Simulation summary

At the transition-state theory on rev-vdW-DF2//r2SCAN+rVV10 level, the reaction aniline → NHPh* + H* (by N-H scission, opening one of the surface's Si-O bonds) on amorphous SiO2 with 4.1 Si-CH3 groups/nm² (lateral cell area 1.45 nm², under 10 Pa of gas) (remark: this method missed its lab check on sticking probabilities; may include the release of crowding strain; one patch of a glass that a learned potential made; the saddle covers only part of the step; the slab may have a lower form) shows an Arrhenius activation energy Ea with the adsorbed state as initial state, T = 250 °C of 1.18 eV, a log10 of the first-order rate constant for reaction of the adsorbed species, in s⁻¹, at 250 °C of 0.2, a base-10 logarithm of the reverse rate coefficient in s⁻¹ at 250 °C of 6.1 and a log10 of forward reaction events per site per second at 250 °C, disregarding the reverse reaction of -6.1.